DFT results

Compound, System, Method, Remark, "r(Cl-C) at the TS, bond broken [angstrom]", Lower-bound estimate of the imaginary harmonic frequency at the transition state [cm⁻¹]
clean Rh(111) surface, "etch step CCl4(g) → CCl3 (on 2 Rh) + Cl (on 3 Rh), where the CCl3 is held only through its Cl, with no bond from its C to the surface (CCl4 breaking its C-Cl bond), 0.99 nm² cell", r²SCAN+rVV10, r2SCAN+rVV10's magnetism here may be an artefact, 2.20, 190
bare zinc-blende ZnS(110), "etch step CH3Cl(g) → CH3 (on 1 S) + Cl (on 1 Zn) (CH3Cl breaking its C-Cl bond), 1.22 nm² cell", r²SCAN+rVV10, -, 2.30, 408